r²SCAN with HSE06 band edges run on Cu2ZnSiS4 in Pc, Cu on Zn's site (remark: further charges may be stable) finished: no. of unpaired electrons for defect charge 0 = 1, no. of unpaired electrons for defect charge -1 = 0.00
HSE run on Cu2CdGeTe3.6Se0.4 in I-42m, random alloy finished: energy gap to the conduction band edge at the zone-boundary point k = (0.5, 0.5, 0) = 0.72 eV
r²SCAN with HSE06 band edges run on kesterite copper zinc germanium sulfide, antisite Ge on the Zn sublattice (GeZn) (remark: further charges may be stable) finished: no. of unpaired electrons for defect charge +2 = 0.00, no. of unpaired electrons for defect charge +1 = 1, no. of unpaired electrons for defect charge 0 = 0.00
r²SCAN run on hexagonal gallium nitride, complex formed by Ca replacing Ga and P replacing N (CaGa–PN) (remark: Ca_Ga–P_N can rearrange into a lower defect) finished: binding energy (positive means attraction) for Ca_Ga^× + P_N^• ⇌ (Ca_Ga-P_N)^• = 0.38 eV, binding energy (positive means attraction) for Ca_Ga^× + P_N^× ⇌ (Ca_Ga-P_N)^× = 0.00 eV, binding energy (positive means attraction) for Ca_Ga′ + P_N^× ⇌ (Ca_Ga-P_N)′ = -0.50 eV